| Compound | Space group | System | Functional | Remark | Theoretical E_g [eV] | measured |
|---|---|---|---|---|---|---|
| Mo3C | Pnma | - | DFT-PBEsol | - | 0.0 | - |
| CuAgGeS3 | Cm | - | hybrid DFT (HSE06) | - | 0.7 | - |
| TiVIr6 | P-6m2 | under an applied pressure of 10 GPa | DFT (LDA) | - | 0.0 | - |
| aluminum nitride (AlN) | F-43m | [110], [001] shear strain component = +1.5% | DFT (r2SCAN) | - | 3.9 | unstrained AlN (zincblende, F-43m): band gap = 5.34 eV |
| Ag2Al2S3Te | C2 | -0.8% uniaxial strain parallel to [001] | hybrid DFT (HSE06) | - | 2.6 | - |
| PbHfS3 | R3c | -1.6% (0001) biaxial strain | B1WC | - | 1.9 | - |
| Fe3Sn | Pm-3n | - | hybrid DFT (HSE06) | - | 0.0 | - |
| Sc2S3 | Fddd | +1.6% uniaxial strain along [001], other dimensions held | LAK | - | 1.7 | unstrained Sc2S3 (Fddd): band gap = 2.78 eV |
| ZrPdAg | I4mm | - | DFT-PBEsol | - | 0.0 | - |
| Zr2WTi2C5 | R-3m | at 8 GPa | r2SCAN+D3(BJ)-ATM+SOC | - | 0.0 | - |
| Ga2BPAs2 | Imm2 | +1% (001) biaxial strain | DFT (LDA) | - | 0.3 | - |
| In5AlN3Sb3 | Amm2 | - | HSE03 | - | 0.0 | - |
| Ba2CuPd3Zn4 | C222 | - | hybrid DFT (HSE06) | - | 0.0 | - |
| Sc4PtNi2Ge | R-3m | - | DFT-PBEsol | - | 0.0 | - |
| MgZn3S2Te2 | R3m | using the CdZn3S2Te2 cell parameters | hybrid DFT (HSE06) | - | 1.4 | - |
| Pt5Cu2Al7 | Cmmm | -0.8% biaxial strain in the (001) plane | SOGGA | - | 0.0 | - |
| AuInSe2 | R-3m | - | hybrid DFT (HSE06) | - | 0.0 | - |
| YbIn2O4 | C2/m | - | mTASK | 4f levels left out | 1.9 | - |
| Mn2Co3Sn | P-3m1 | - | SCAN | - | 0.0 | - |
| SnSi8C | R3m | -0.8% uniaxial strain parallel to [11-20] | hybrid DFT (HSE06) | - | 0.0 | - |
| Mg4Pd3In | P4/mmm | +2.4% uniaxial strain parallel to [001] | hybrid DFT (HSE06) | - | 0.0 | - |
| Rb2ZnSnTe4 | I-42m | -1.5% uniaxial strain parallel to [001] | DFT (LDA) | - | 0.8 | - |
| RbGeO | I4/mmm | - | revTPSS | - | 0.0 | - |
| cubic germanium telluride | Fm-3m | under an applied pressure of 2 GPa | hybrid DFT (HSE06) | - | 0.4 | GeTe (R3m) at ambient pressure: optical gap = 0.8 eV (crystalline, approximate absorption edge, probably Burstein-shifted above the true gap) |
| TiTaMn4 | F-43m | - | DFT-PBEsol | - | 0.0 | - |
| CsCrS2 | Immm | NSP calculation | DFT (r2SCAN) | - | 0.0 | - |
| TaTcIrAl | P4/nmm | - | DFT (r2SCAN) | - | 0.0 | - |
| K2MgI4 | Cmmm | - | hybrid DFT (HSE06) | - | 4.2 | - |
| SrLaZn2Si2 | P-3m1 | +2.25% (0001) biaxial strain | sX-LDA | - | 0.0 | - |
| Au2CuIn4 | R-3m | on the lattice of Au2CuSn4 | HISS | - | 0.0 | - |
| VPt4 | C2/m | on the lattice of VAu4 | HSE12s | - | 0.0 | - |
| PbCdF4 | C2/m | using the PbCuF4 cell parameters | optPBE-vdW | - | 2.9 | - |